Simulation summary

| Compound | Space group | Case | Method | Remark | Substitutional energy [eV] |
|---|---|---|---|---|---|
| rhombohedral Mo4Ti | R-3m | silver atom occupying a titanium lattice site, on 1 of 7 sublattice sites | MACE-MPA-0 (machine-learned potential) | - | 2.25 |
| tetragonal Ru3Ta5 | P4/mmm | hafnium atom occupying a tantalum lattice site (site 3 of 3), on 1 of 20 sublattice sites | PBEsol | - | -0.52 |
| orthorhombic CaCsI3 | Cmcm | tellurium atom occupying an iodine lattice site (5-fold site), on 1 of 18 sublattice sites | MACE-MPA-0 (machine-learned potential) | - | 1.54 |
| hexagonal Sn3Ti5 | P6_3/mcm | cadmium atom occupying a tin lattice site, on 1 of 12 sublattice sites | HSE06 | doubtful: it includes the strain energy of another functional's geometry | 1.56 |
| tetragonal Zn3Hg3Cd2Te8 | P-4 | aluminum atom occupying a zinc lattice site (site 2 of 2), on 1 of 6 sublattice sites | HSE06 | doubtful: it includes the strain energy of another functional's geometry | 0.99 |
| orthorhombic CrMo3WC5 | Amm2 | cobalt atom occupying a chromium lattice site, on 1 of 5 sublattice sites | vdW-DF-C09 | doubtful: it includes the strain energy of another functional's geometry | 1.61 |
| monoclinic Al2Fe2La2C | C2/m | potassium atom occupying a lanthanum lattice site, on 1 of 8 sublattice sites | r2SCAN | - | 3.02 |
| trigonal RhTiAs | P31m | magnesium atom occupying a titanium lattice site, on 1 of 9 sublattice sites | HSE06 | - | 1.13 |
| hexagonal ZnCuBa2 | P6_3/mmc | cadmium atom occupying a copper lattice site, on 1 of 8 sublattice sites | LDA | doubtful: it includes the strain energy of another functional's geometry | -0.11 |
| ilmenite-type NbLiO3 | - | gadolinium atom occupying a niobium lattice site, on 1 of 8 sublattice sites | r2SCAN | - | 3.36 |
| tetragonal Mg8Ca | I4/mmm | zinc atom occupying a magnesium lattice site (next to 1 Ca and 11 Mg), on 1 of 24 sublattice sites | PET-OMAD-S (machine-learned potential) | - | 0.01 |
| Ag2HgGeS2Se2 | Fmm2 | Bi substituting for Se, 1 in 8 | PBEsol | - | 1.12 |
| tetragonal SnO | - | manganese atom occupying a tin lattice site, on 1 of 16 sublattice sites | r2SCAN | doubtful: it includes the strain energy of another functional's geometry | -0.45 |
| orthorhombic Mg2SiO4 | Cmc2_1 | zirconium atom occupying a magnesium lattice site (4-fold site), on 1 of 12 sublattice sites | N12 | doubtful: it includes the strain energy of another functional's geometry | 3.88 |
| tetragonal TiHfSb | P4/nmm | indium atom occupying an antimony lattice site, on 1 of 8 sublattice sites | HSE06 | doubtful: it includes the strain energy of another functional's geometry | 1.34 |
| TiMo5Al2 | R-3m | Zn substituting for Al, 1 in 8 | PET-OMat-S (machine-learned potential) | - | 1.02 |
| tetragonal Rb2SeBr4 | I4/mmm | tellurium atom occupying a bromine lattice site, on 1 of 16 sublattice sites | PBEsol | - | 1.92 |
| cubic InTe | Fm-3m | tantalum atom occupying an indium lattice site, on 1 of 16 sublattice sites | AM05 | doubtful: it includes the strain energy of another functional's geometry | 1.16 |
| triclinic Ag2Te2Se | P-1 | sulfur atom occupying a tellurium lattice site, on 1 of 14 sublattice sites | r2SCAN | - | -0.06 |
| Rb2Cd2OSe2 | C2/m | Sb substituting for Se, 1 in 8 | MACE-MPA-0 (machine-learned potential) | - | 1.81 |
| monoclinic Ge11C | C2 | gallium atom occupying a germanium lattice site (site 6 of 6), on 1 of 22 sublattice sites | r2SCAN | - | -0.05 |
| monoclinic CdSbP | C2 | tellurium atom occupying an antimony lattice site, on 1 of 8 sublattice sites | r2SCAN | - | 0.34 |
| B11 AuTi | P4/nmm | iron atom occupying a titanium lattice site, on 1 of 16 sublattice sites | vdW-DF-C09 | doubtful: it includes the strain energy of another functional's geometry | 1.70 |
| tetragonal Zn6CdMgS8 | P-42m | bismuth atom occupying a zinc lattice site (site 1 of 3), on 1 of 12 sublattice sites | LDA | doubtful: it includes the strain energy of another functional's geometry | 3.25 |
| triclinic SnGe2Si2 | P-1 | lead atom occupying a tin lattice site, on 1 of 6 sublattice sites | r2SCAN | - | 0.56 |
| MoSi2-type PdTi2 | I4/mmm | yttrium atom occupying a palladium lattice site, on 1 of 9 sublattice sites | SOGGA11 | doubtful: it includes the strain energy of another functional's geometry | 3.04 |
| Ta | Im-3m | Co substituting for Ta, 1 in 32 | PBEsol | doubtful | -0.03 |
| Ba2ZrCrO6 | Fm-3m | Mo substituting for Cr, 1 in 4 | PBEsol | - | -1.25 |
| rhombohedral Co8Zr3Sc | R3m | lutetium atom occupying a scandium lattice site, on 1 of 4 sublattice sites | r2SCAN+SOC | doubtful: it includes the strain energy of another functional's geometry | 0.31 |
| Hg3Zn2Te5 | Cm | Cl substituting for Te (site 4 of 5), 1 in 15 | SOGGA | doubtful: it includes the strain energy of another functional's geometry | 0.36 |
| BaCuSi2P3 | P21/m | La substituting for Ba, 1 in 6 | PBEsol+D3(BJ) | doubtful: it includes the strain energy of another functional's geometry | 0.36 |
| monoclinic Li3Cs2At5 | C2/m | lead atom occupying a lithium lattice site (6-fold site), on 1 of 9 sublattice sites | r2SCAN+rVV10 | doubtful: it includes the strain energy of another functional's geometry | 2.52 |